Calculated properties

r²SCAN+SOC predicts that Ag2ZnSiSTe3 in Cm has a formation energy of -0.27 eV per atom.
RPA@r²SCAN gives CsBrF6 in R-3m a formation energy of -1.41 eV per atom.